Simulation summary

r2SCAN gives LaIrP [I41md] a r.m.s. amplitude of thermal vibration of La along the c-axis at T = 298 K of 0.084 Å, a 298 K rms displacement ⟨u_⊥c²⟩^(1/2) of lanthanum atoms of 0.082 Å, a r.m.s. amplitude of thermal vibration of Ir along the c-axis at T = 298 K of 0.083 Å, a 298 K rms displacement ⟨u_⊥c²⟩^(1/2) of iridium atoms of 0.082 Å, a r.m.s. amplitude of thermal vibration of P along the c-axis at T = 298 K of 0.075 Å and a 298 K rms displacement ⟨u_⊥c²⟩^(1/2) of phosphorus atoms of 0.089 Å. r2SCAN gives the Mössbauer hyperfine parameters of 193Ir in Cr5Ir [P4/mmm] an electric quadrupole splitting at the iridium nucleus of -0.14 mm/s, a Vzz(Ir) of -0.90 ×10²¹ V/m² and a quadrupole asymmetry parameter for iridium of 0.00. HSE06 + spin-orbit coupling gives n-type conduction in Sn5TeSe4 [C2/m] a S (300 K, doping 1e+21 cm⁻³) of -32 μV K⁻¹. r²SCAN + spin-orbit coupling predicts that ScMnRu [Imma] has an orbital magnetic moment of manganese with spins along the b axis of 0.011 μB and a μ_orb of Mn (spins ∥ c) of 0.007 μB. vdW-DF-cx gives Rb [Im-3m] a bulk modulus K of 3 GPa. Measurements on it find a bulk modulus of 2.6 GPa (cubic, 298 K). r²SCAN+rVV10 predicts that the Mössbauer hyperfine parameters of 197Au in P-AuBr has an electric quadrupole splitting at the gold nucleus of -2.61 mm/s, a Vzz(Au) of -23.8 ×10²¹ V/m² and a quadrupole asymmetry parameter for gold of 0.44. HSE06 predicts that the point defect Si_{Cu} in wurtz-stannite Cu2HgSiSe4 has a transition level (+1/+3) above Ev of 0.23 eV and a transition level (+1/+3) below Ec of 0.81 eV. r²SCAN + spin-orbit coupling gives Ba3AlS5 [I4/mcm] a magnetocrystalline anisotropy constant of -0.030 MJ/m³ and an anisotropy energy E_ani of -0.045 meV per magnetic atom. r2SCAN predicts that V2CSe2 [P-3m1] (remark: The state that began with all its spins parallel has lost its moments, and lies 0.8 meV per spin above this order in r2SCAN+rVV10, which is far less than parallel spins do in the model. So its spins don't follow the model, and none of these values can be relied on) has a Néel temperature TN of 36 K, a mean-field critical temperature of 54 K, a Weiss temperature of -74 K, a magnon bandwidth W of 274 meV, a speed of the fastest magnons of 180 km/s and a minimum spin-wave velocity of 37 km/s. r²SCAN + spin-orbit coupling predicts that YFe3Ge2 [C2/m] has an anisotropy field Ba of 0.76 T. r²SCAN + spin-orbit coupling gives ZrVAs [I4/mmm] a magnetocrystalline anisotropy constant of 0.22 MJ/m³ and an anisotropy energy E_ani of 0.068 meV per magnetic atom. r²SCAN with HSE06 band edges predicts that F on O's site in fergusonite LaNbO4 [C2/c] (site 8f at 0.15 0.29 0.66, in the growth that favours it most) has a defect formation energy E^f for a mid-gap Fermi level of -0.52 eV. r²SCAN + spin-orbit coupling predicts that FeCo2InC [P4/mmm] has a magnetocrystalline anisotropy constant of -0.99 MJ/m³ and an anisotropy energy E_ani of -0.12 meV per magnetic atom. r²SCAN+U+rVV10 shifted to the HSE06 gap predicts that CeVBr6 [C2/m] has a linear absorption coefficient (direct transitions, 589 nm) of 30 per μm. r²SCAN + spin-orbit coupling gives LaCuOTe [P4/nmm] a Seebeck coefficient along c at zero doping and T = 600 K of -347 μV K⁻¹. r²SCAN + spin-orbit coupling predicts that TiFe6Ge6 [P6/mmm] has a μ_orb of Fe (spins ∥ c) of 0.053 μB and an orbital moment of Fe for a-axis magnetisation of 0.054 μB. HSE06 + spin-orbit coupling gives valence-band holes in Rb2TiF6 [P63mc] (remark: The holes are so heavy that they may hop rather than move in bands, which the calculation assumes) a peak τ-scaled power factor σS²/τ at 300 K of 6.2 ×10¹⁰ W/(m K² s), a peak τ-scaled power factor σS²/τ at 600 K of 6.2 ×10¹⁰ W/(m K² s) and a peak τ-scaled power factor σS²/τ at 900 K of 5.7 ×10¹⁰ W/(m K² s). r2SCAN predicts that Y2CoP [P21/m] has a mean spins by Hirshfeld partitioning (Co) of 1.28 μB. r²SCAN with HSE06 band edges gives the point defect Sc_{i} in cubic Sc2O3 (optimal growth conditions for forming the defect) an energy of formation for net charge +1 with the electron chemical potential at the VBM of -0.89 eV. r²SCAN+rVV10 gives Y3AuS [Pnma] a Vzz(Au) of -22.3 ×10²¹ V/m², a quadrupole asymmetry parameter for gold of 0.82, an unsigned quadrupole coupling constant (QCC) of Au of 295 MHz and a highest Au NQR frequency of 163 MHz. GW (G0W0@HSE06) predicts that AgHg2InS4 [Cm] has a theoretical energy gap of 1.06 eV. r2SCAN predicts that Sr2ZnPtO6 [C2/m] has a spin stiffness D of 239 meV Å² and an exchange stiffness constant Aex of 1.5 pJ/m. r²SCAN+U+rVV10 shifted to the HSE06 gap gives CsFe2PdCl8 [C2/m] a linear absorption coefficient (direct transitions, 589 nm) of 15 per μm. r2SCAN gives BaRhAsO6 [P312] a single-axis rms displacement u_rms (Ba, 298 K) of 0.093 Å, a single-axis rms displacement u_rms (Rh, 298 K) of 0.067 Å, a single-axis rms displacement u_rms (As, 298 K) of 0.070 Å and a single-axis rms displacement u_rms (O, 298 K) of 0.090 Å.